DFT (r2SCAN) run on Y2RuSn2 in Ibam, #72 finished: free-carrier plasma energy without interband screening = 2.48 eV, smallest principal Drude plasma energy ħω_p = 2.00 eV, ħω of the lowest plasmon = 13.71 eV, solar-weighted absorptance of an optically thick sample = 48 %, visible light transmittance of a 10 nm film = 32 %, spectral width of the hyperbolic regime = 0.00 eV
DFT (r2SCAN) run on CrMn2Co in P4/mmm, #123 finished: free-carrier plasma energy without interband screening = 2.13 eV, smallest principal Drude plasma energy ħω_p = 1.55 eV, ħω of the lowest plasmon = 15.36 eV, solar-weighted absorptance of an optically thick sample = 47 %, visible light transmittance of a 10 nm film = 19 %, spectral width of the hyperbolic regime = 0.00 eV
DFT (r2SCAN) run on Zr2PdGa8 in P4/mmm, #123 finished: free-carrier plasma energy without interband screening = 4.97 eV, smallest principal Drude plasma energy ħω_p = 3.39 eV, ħω of the lowest plasmon = 14.90 eV, LSPR quality factor −ε′/ε″ (λ = 633 nm) = 0.13, solar-weighted absorptance of an optically thick sample = 34 %, visible light transmittance of a 10 nm film = 20 %
DFT (r2SCAN) run on Mg2AgGa in P4/mmm finished: free-carrier plasma energy without interband screening = 8.22 eV, ħω of the lowest plasmon = 11.60 eV, LSPR quality factor −ε′/ε″ (λ = 633 nm) = 2.1, solar-weighted absorptance of an optically thick sample = 17 %, visible light transmittance of a 10 nm film = 28 %, spectral width of the hyperbolic regime = 0.00 eV
DFT (r2SCAN) run on La4Y3 in I4/mmm, #139 finished: free-carrier plasma energy without interband screening = 3.08 eV, smallest principal Drude plasma energy ħω_p = 1.67 eV, ħω of the lowest plasmon = 10.61 eV, LSPR quality factor −ε′/ε″ (λ = 633 nm) = 0.26, solar-weighted absorptance of an optically thick sample = 38 %, visible light transmittance of a 10 nm film = 22 %
DFT (r2SCAN) run on Ba2Hg3Pd7O14 in C2/m, #12 finished: free-carrier plasma energy without interband screening = 1.11 eV, smallest principal Drude plasma energy ħω_p = 0.52 eV, ħω of the lowest plasmon = 0.53 eV, width of the transparent region above the plasmon frequency = 0.39 eV, solar-weighted absorptance of an optically thick sample = 69 %, visible light transmittance of a 10 nm film = 46 %
DFT (r2SCAN) run on BaNi2In in R-3m, #166 finished: free-carrier plasma energy without interband screening = 3.94 eV, smallest principal Drude plasma energy ħω_p = 1.77 eV, ħω of the lowest plasmon = 9.82 eV, LSPR quality factor −ε′/ε″ (λ = 633 nm) = 0.09, solar-weighted absorptance of an optically thick sample = 44 %, visible light transmittance of a 10 nm film = 36 %
DFT (r2SCAN) run on MgGa4 in Imma finished: free-carrier plasma energy without interband screening = 8.87 eV, smallest principal Drude plasma energy ħω_p = 8.75 eV, ħω of the lowest plasmon = 13.66 eV, LSPR quality factor −ε′/ε″ (λ = 633 nm) = 1.7, solar-weighted absorptance of an optically thick sample = 12 %, visible light transmittance of a 10 nm film = 10 %